DFT results

Q: What does an optimally tuned hybrid (PBE-based, with a spin-orbit correction) give for SrAu2O4 (I41/a, No. 88)?
A: The min. direct gap minus Eg (optimally tuned hybrid DFT) is 0.00 eV.